First-principles data

We ran r²SCAN on PtCuAl2 [Fm-3m] and found that its C$_{44}$ is 104.0 GPa and its Hill-averaged Poisson ratio is 0.380.